Simulation summary

Rh2ZnSi (space group Fm-3m), (331) surface / r2SCAN meta-GGA / work function Φ: 4.7 eV
Ga₃PtY (space group #62) / r2SCAN meta-GGA / total magnetic moment per atom: 0.0 μB per atom
C₂NbV₂ (space group #166), (0001) facet / r2SCAN meta-GGA / surface energy γ: 2.3 J/m2
Sn₂Te₅ (space group #12), (0 0 1) facet / r2SCAN meta-GGA / surface energy γ: 0.1 J/m2
Al₁₁Mn₄ (space group #2), (1 1 0) facet / r2SCAN meta-GGA / surface energy γ: 1.5 J/m2
Cu₂In₂S₃Se (space group #5), Li interstitial defect (Liᵢ) / the study of a defect (r2SCAN, against HSE06's band edges) / ΔH_f of the defect at E_F = E_VBM + E_g/2 in its most favorable growth limit: 0.88 eV / interstitial formation energy at mid-gap (elemental reference): -1.09 eV
CaGdO2 (space group R-3m), interstitial S / r2SCAN meta-GGA (remark: with one O atom pushed out of its site) / relaxation volume of one S interstitial: 34.1 Å3
CCd₂Pd₁₈Zr₄ (space group #107), treated as non-magnetic / r2SCAN meta-GGA / E_form: -0.6 eV atom⁻¹